Calculated properties

| Crystal | Case | Method | Remark | ²⁹Si HFC Axx (principal value of smallest magnitude) [MHz] | Middle principal silicon-29 HFC value by magnitude [MHz] | Silicon-29 hyperfine interaction along the principal axis of strongest coupling [MHz] |
|---|---|---|---|---|---|---|
| 4H-SiC | Mg_Si–Ti_Si center, 4H polytype, charge -1, spin 1/2, on the quasi-cubic site of Si and the quasi-cubic site of Si, about C1 symmetry, nucleus: Si with 4 C at 1.85 to 1.89 Å, 1.85 Å from the atom with the most spin, mean of 2 alike | HSE06 hybrid DFT | the isotropic part lacks core polarization | 27.6 | 28.1 | 29.4 |